DFT results

Q: What does LDA give for an isolated sheet of SSeW [P-3m1] (layer count 3)?
A: The CBM effective mass is 0.55 mₑ.

Q: What does PBE+D3(BJ) give for a sheet of WS2 [P63/mmc] (2 layers)?
A: The CBM effective mass is 0.60 mₑ.

Q: What does rev-vdW-DF2 give for a sheet of W2S3Se [Pm] (2 layers) (remark: doubtful)?
A: The CBM effective mass is 0.95 mₑ.

Q: What does PBE+D3(BJ) give for GaIn3S2Se2 [P3m1]?
A: The CBM effective mass is 0.11 mₑ.